Calculations on monoclinic Sn3Ge2Si3 [No. 8] with HSEsol yield a hole effective mass (harmonic mean over directions) of 0.117 m_e and a mixing energy relative to Ge5Si3 and Sn5Si3 in the Cm structure of 29.81 meV atom⁻¹.
With r²SCAN+rVV10, we obtain for orthorhombic Ca-Rh-Ni-Zn compound Ca2RhNiZn [No. 44] (P = 3 GPa) a DOS near EF (about ±0.2 eV) of 0.403 states/eV per atom.
Calculations on orthorhombic GaAlB2As4 [No. 38] with rSCAN yield a calculated electronic band gap of 0.9 eV.
With DD-RSH-CAM, we obtain for rhombohedral Sc2S3 (scandium sesquisulfide) [No. 148] (P = 1.5 GPa) a calculated smallest valence-to-conduction band gap at the same k-point of 3.209 eV. As measured, Sc2S3 (Fddd) at ambient pressure has a band gap of 2.8 eV.
With DFT (PBEsol), we obtain for rhombohedral GaAl2B2As5 [No. 160] an electron effective mass of 0.11 m_e.
With SevenNet-0 (machine-learned potential), we obtain for Zr4O2SbS [P-6m2] a ΔHf of -1.6 eV atom⁻¹.
With rVV10, we obtain for rhombohedral HfTeH2 [No. 166] a ΔHf of -0.5 eV atom⁻¹.
Calculations on rhombohedral manganese tungsten silicide (Mn3W3Si2) [No. 155] with HSE06 hybrid DFT yield a calculated electronic band gap of 0.0 eV.
With PET-MAD-S 1.6 (machine-learned potential), we obtain for monoclinic Zn2SnTe2Se2 [No. 3] (P = 4 GPa) a lowest ω_opt(Γ) (< 0 if imaginary) of 51.33 cm⁻¹.
Calculations on orthorhombic InSb (indium(III) antimonide) [No. 63] (+1.2% isotropic strain within the (010) plane) with r2SCAN meta-GGA yield a calculated electronic band gap of 0.0 eV. As measured, unstrained InSb (zincblende, F-43m) has a band gap of 0.18 eV (298 K).
With r2SCAN meta-GGA, we obtain for triclinic potassium tin sulfide (KSnS3) [No. 2] a hole effective mass (harmonic mean over directions) of 1.724 m_e.
Calculations on tetragonal Ti-Cu-In compound Ti2CuIn [No. 123] with HSE06 hybrid DFT yield a calculated electronic band gap of 0.0 eV.
Calculations on orthorhombic strontium lanthanum silver selenide (SrLaAgSe3) [No. 63] with BEEF-vdW yield a calculated electronic band gap of 1.9 eV.
Calculations on monoclinic RbK3Zn2As2H2 [No. 6] (ε_[001] = -3.6%, uniaxial) with EV93 yield an ε∞ (isotropic average) of 5.198 and an orientationally averaged refractive index in the long-wavelength limit of 2.280.
Calculations on triclinic MgGa2Te3Se [No. 1] with DFT (PBEsol) (remark: doubtful) yield an electron effective mass of 0.37 m_e.
Calculations on cubic Li-Ta-Pt-Zn compound LiTaPtZn [No. 216] with WC yield a hole effective mass (harmonic mean over directions) of 0.327 m_e.
Calculations on Cd2HgMnS4 [R3m] with TM (remark: not the ground state) yield a net magnetic moment μ of 0.6 μB/atom.
Calculations on trigonal Sn3S5Se [No. 157] (+1.5% isotropic strain within the (0001) plane) with HSE06+D3(BJ) yield a calculated electronic band gap of 1.9 eV.
Calculations on MoVC [Cmmm] with PET-MAD-S 1.6 (machine-learned potential) yield a ΔHf of -0.3 eV atom⁻¹.
With r2SCAN meta-GGA, we obtain for NiAs2 [C2/c] (remark: doubtful) an electron effective mass of 0.63 m_e.
With r2SCAN meta-GGA, we obtain for orthorhombic barium yttrium aluminum oxide (Ba2YAlO5) [No. 74] an electron effective mass of 0.61 m_e.
With PET-OMAD-S (machine-learned potential), we obtain for monoclinic In3Al3As2N3Sb [No. 8] a GH of 34.76 GPa, a VRH-averaged elastic modulus E of 92.04 GPa, a maximum zone-centre phonon frequency ω_max of the modelled cell of 684.7 cm⁻¹, a Poisson's ratio (Voigt–Reuss–Hill average) of 0.324, a longitudinal sound speed in the polycrystalline material of 4.987 km s⁻¹ and an aggregate shear-wave velocity VS of 2.546 km s⁻¹.
With vdW-DF, we obtain for ZrTi3N2 [Amm2] a volume per atom of 14 A^3/atom.
With HSEsol, we obtain for L12 ScIr3 [Pm-3m] a DOS near EF (about ±0.2 eV) of 0.783 states/eV per atom and an average Fermi velocity of 4.653 10⁵ m/s.